{"formula": "Ca2SnSe3", "sg": "Immm", "xc": "DFT-LDA", "mean atomic volume [Å³/atom]": 25.1}
{"formula": "Cs4STe", "sg": "R-3m", "xc": "GGA-PBEsol", "mean atomic volume [Å³/atom]": 49.7}
{"formula": "Ti6Al2O", "sg": "P-3m1", "xc": "r2SCAN+D3(BJ)", "mean atomic volume [Å³/atom]": 14.7}
{"formula": "Na2ZnSiS2Se2", "sg": "Fmm2", "xc": "SCAN+rVV10", "mean atomic volume [Å³/atom]": 23.7}